| Compound | Space group | Case | Functional | Work function [eV] |
|---|---|---|---|---|
| NiB4 (10-11) surface | R-3m | no spin | r2SCAN+rVV10 | 5.80 |
| Fe8Ni (301) surface | I4/mmm | - | r2SCAN | 4.85 |
| Mo2Pd3 (11-1) surface | C2/m | - | r2SCAN | 4.23 |
| Ba2Rh2Sn | Immm | (001) surface | r2SCAN | 1.65 |
| Hf4N5 (001) surface | I4/m | - | r2SCAN | 2.75 |
| Ni13Ga9 (20-1) surface | C2/m | no spin | r2SCAN | 4.15 |
| Sc2Mn3Ir (110) surface | C2/m | - | r2SCAN | 3.13 |
| SrMg4Ag (112) surface | Cmcm | - | r2SCAN | 3.35 |
| Hf5ZrN5 (101) surface | C2/m | - | r2SCAN | 2.60 |
| Fe4Ir (231) surface | I4/m | - | r2SCAN | 4.36 |
| Pd8CuAu2 | C2/m | (100) surface | r2SCAN | 5.09 |
| Pd3B (010) surface | Pnma | - | RPBE | 4.17 |
| TiVC | I-42d | (100) surface | r2SCAN | 3.51 |
| Sc2Zr3N4 | P-3m1 | (10-12) surface | r2SCAN | 3.06 |
| YZnGe (11-28) surface | P63/mmc | - | r2SCAN | 3.87 |
| HfZrZn2 (210) surface | Fm-3m | - | r2SCAN | 3.99 |